DFT-HSE06 gives Fe on Ga's site next to interstitial Li in wurtzite GaN in P63mc (charge 0, spin 2, about Cs symmetry) a N↑ − N↓ summed over all Fe atoms of 3.63 electrons, a N↑ − N↓ summed over all Ga atoms of 0.07 electrons, a N↑ − N↓ summed over all Li atoms of 0.00 electrons and a N↑ − N↓ summed over all N atoms of 0.30 electrons.